DFT results

GGA-PBE predicts that GaAs (space group P63mc) (on the lattice of GaP) (remark: doubtful) has an ε(0) of 13.1. As measured, unstrained GaAs (cubic, -43m, F-43m) has a static permittivity of 12.5 (unclamped).
GGA-PBE predicts that rock-salt SrO (space group Fm-3m) has an ε(0) of 20.3. Experiment gives SrO (Fm-3m) a static permittivity of 13.3 (cubic).
PBE+D3(BJ) gives α-vanadium pentoxide (space group Pmmn) (at a pressure of 2 GPa) an ε(0) of 20.1. In experiments on V2O5 (Pmmn) at ambient pressure, the static permittivity is 13.84.
GGA-PBEsol predicts that ordered In₀.₅Sc₀.₅N (space group P3m1) (at a pressure of 12 GPa) (remark: doubtful) has an ε(0) of 22.8.
GGA-PBE predicts that strontium titanate (SrTiO₃) (space group R3m) has an ε(0) of 119.1. Experimentally, SrTiO3 (Pm-3m) has a static permittivity of 300 (microwave).
GGA-PBE predicts that YGaO3 (space group P63/mmc) has an ε(0) of 27.0.
GGA-PBEsol gives ZnCaO₂ (space group Cmmm) an ε(0) of 8.1.
GGA-PBE predicts that willemite-II Si3N4 (space group I-43d) (-3% biaxial strain in the (111) plane) has an ε(0) of 9.5. When unstrained Si3N4 (phase not stated) is measured, the static permittivity is 7 (microwave).
GGA-PBE gives ordered MgS₀.₅Se₀.₅ (space group P3m1) (at a pressure of 2 GPa) an ε(0) of 6.9.
GGA-PBE gives Al2PAs (space group P-4m2) (+2.4% biaxial strain in the (001) plane) (remark: doubtful) an ε(0) of 11.3.
GGA-PBEsol gives ordered Sc₀.₈Ga₀.₂N (space group C2/m) (remark: doubtful) an ε(0) of 55.1.
GGA-PBE gives lithium zinc thiophosphate (LiZnPS₄) (space group I4̄) (at a pressure of 1 GPa) an ε(0) of 7.8.
GGA-PBEsol predicts that ZrSiC₂ (space group R3m) (ε_[0001] = +0.8%, uniaxial) (remark: doubtful) has an ε(0) of 21.0.
GGA-PBE gives Ba2YNbO6 (space group Fm-3m) (-0.75% biaxial strain in the (110) plane) an ε(0) of 74.8. Measurements on unstrained Ba2YNbO6 (Fm-3m) find a static permittivity of 29 (ceramic, 300 K, at 4.9 GHz).
GGA-PBE predicts that lithium antimonide (Li₃Sb) (space group Fm3̄m) ((111)-plane biaxial strain: -1.2%) has an ε(0) of 21.4.
PBE+D3(BJ) gives 2H-tungsten diselenide ((0001)-plane biaxial strain: -0.5%) an ε(0) of 13.3. When unstrained WSe2 (P63/mmc) is measured, the static permittivity is 9 (along c).